First-principles data

| formula | space group | method | volume [Å3/atom] |
|---|---|---|---|
| Rb₃PbCe₂S₆ | C2/m | r2SCAN+rVV10 | 29.1 |
| Ta₂WSeS₅ | Cm | r2SCAN+rVV10 | 19.4 |